{"formula": "VS", "sg": "P6₃mc, #186", "experiment": "VS (phase not stated): formation enthalpy = -188 kJ/mol (298 K)", "xc": "RPA@PBEsol", "remark": "doubtful: it includes the strain energy of another functional's geometry", "formation energy [eV per atom]": -0.63}
{"formula": "KNp₂Te₆", "sg": "Immm, #71", "xc": "DFT (PBEsol)", "remark": "doubtful: the k-mesh, or the interpolation on it, may be too coarse", "magnetic moment [μB per atom]": 0.68}